- NiTiWO6 (P-31c): r2SCAN+U minimum tungsten–oxygen bond distance d_min 1.92 angstrom, minimum titanium–oxygen bond distance d_min 1.96 angstrom, minimum nickel–oxygen bond distance d_min 2.12 angstrom
- MnFeRuGa (Cm): r2SCAN meta-GGA rigidity modulus 58.7 GPa, elastic modulus 157 GPa, Poisson's ratio ν 0.34, mass per unit volume 8.87 g/cm3, bulk modulus −V(∂P/∂V) 162 GPa, A^U 6.3
- BaLa5Te6 (C2/m): r2SCAN+rVV10 barium 5p occupation number per atom 6.0, occupied Ba 5p band center relative to the Fermi level -14.45 eV, lanthanum 5d occupation number per atom 2.2, lanthanum 4f occupation number per atom 0.2, occupied La 4f band center relative to the Fermi level -2.06 eV, tellurium 5s occupation number per atom 1.6
- HfNi2Rh (P4/mmm): r2SCAN meta-GGA magnetisation μ_0M 0.15 T, spin polarization at the Fermi level -67 %